Simulation summary

With rev-vdW-DF2, we obtain for the elementary step Ta(NH)Br<sub>2</sub>* → TaNBr<sub>2</sub>* + H* on the N-terminated (10-11) surface of ε-phase TaN a N–H distance in the transition state, breaking bond of 1.36 Å, an imaginary frequency of the transition state (magnitude, rigid slab) of 1625 1/cm, a Q<sub>ads</sub>^TS (Bader, net) of -0.56 e and a ZPE correction to E<sub>a</sub>,fwd of -0.13 eV. With rev-vdW-DF2, we obtain for MoO(NH)* → Mo(OH)N* on the Mo/N-terminated β-Mo<sub>2</sub>N(001) surface a N–H distance in the transition state, breaking bond of 1.34 Å, a TS H···O distance (bond formation) of 1.27 Å, an imaginary frequency of the transition state (magnitude, rigid slab) of 1715 1/cm, a Q<sub>ads</sub>^TS (Bader, net) of -0.60 e and a ZPE correction to E<sub>a</sub>,fwd of -0.13 eV.